| Compound | Symmetry | Theory | Mean electron mass [electron masses] |
|---|---|---|---|
| Cs5RbBr6 | P2/m | AM05 | 0.33 |